Simulation summary

Pb2CGe (P-4m2) by PET-OMat-S (machine-learned potential) (remark: without LO-TO splitting) -> highest optical phonon frequency at Γ 415 cm⁻¹
rhombohedral SrSc2ZrO6 (R32) by PBEsol (remark: without LO-TO splitting) -> highest optical phonon frequency at Γ 725 cm⁻¹
orthorhombic AlNbO4 (Cmmm), ε_[001] = +1%, uniaxial by SevenNet-l3i5 (machine-learned potential) (remark: without LO-TO splitting) -> highest optical phonon frequency at Γ 771 cm⁻¹
CsO3Cl (R3m), -0.75% biaxial strain in the (11-20) plane by PBE (remark: without LO-TO splitting) -> highest optical phonon frequency at Γ 878 cm⁻¹
tetragonal HfWS5 (I4mm) by PET-MAD-S 1.6 (machine-learned potential) (remark: without LO-TO splitting) -> highest optical phonon frequency at Γ 536 cm⁻¹
orthorhombic MgCd2SSe2 (Imm2), under biaxial strain of -3.6% in the (001) plane, other dimensions fixed by LDA (remark: doubtful; without LO-TO splitting) -> highest optical phonon frequency at Γ 402 cm⁻¹
cubic TiNF (F-43m), lattice parameters set to ZrNF values by PBEsol (remark: without LO-TO splitting) -> highest optical phonon frequency at Γ 401 cm⁻¹
hexagonal CdIn2SiO6 (P-6m2) by SevenNet-l3i5 (machine-learned potential) (remark: without LO-TO splitting) -> highest optical phonon frequency at Γ 1014 cm⁻¹